Calculated properties

With r2SCAN, we obtain for Ti2VTe4 (Cm) a largest spin moment within a sphere of 2.33 μB.
Calculations on Ti2IrZn2 (Cmmm) with r2SCAN yield a largest spin moment within a sphere of 0.58 μB.